## MgIrF$_6$ [R$\bar{3}$]
DFT (LDA) results
remark: doubtful: the smearing may have much effect on the result
total magnetic moment per atom: 0.1 μB/atom

## B19 TiAu martensite, uniaxially strained by +1.5% along [010], zero transverse strain
DFT-r2SCAN results
total magnetic moment per atom: 0.6 μB/atom

## NdSb$_2$O$_4$Cl [P4/mmm]
sX-LDA results
total magnetic moment per atom: 0.4 μB/atom

## Sc$_3$Zr$_3$MnSb$_2$ [P$\bar{6}$2m], P = 2 GPa
DFT-PBEsol results
total magnetic moment per atom: 0.1 μB/atom

## Mn2Rh3P [P-3m1]
PBEsol+SOC results
total magnetic moment per atom: 1.5 μB/atom

## Cs$_2$MoI$_6$ [P$\bar{3}$m1]
DFT-r2SCAN results
total magnetic moment per atom: 0.2 μB/atom

## C14H10Br4FeS9 [P-1], at 4 GPa
r2SCAN+D3(BJ) results
total magnetic moment per atom: 0.1 μB/atom

## SrFeBi2O6 [R3], +2% uniaxial strain along [0001]
DFT-HSE06 results
total magnetic moment per atom: 0.4 μB/atom

## Mn2PtAl3 [Pmmm], spins 90° spiral
DFT-PBEsol results
total magnetic moment per atom: 0.0 μB/atom

## BaIrF$_6$ (barium hexafluoroiridate(IV)) [R$\bar{3}$m], +3% [11$\bar{2}$0] uniaxial strain
DFT (LDA) results
total magnetic moment per atom: 0.1 μB/atom

## BaIrGeO$_6$ [P312], -1% isotropic strain within the (0001) plane
DFT-PBEsol results
total magnetic moment per atom: 0.2 μB/atom

## Hf$_4$Ta$_4$MnFe$_7$ [P$\bar{4}$3m]
r2SCAN+SOC results
total magnetic moment per atom: 0.2 μB/atom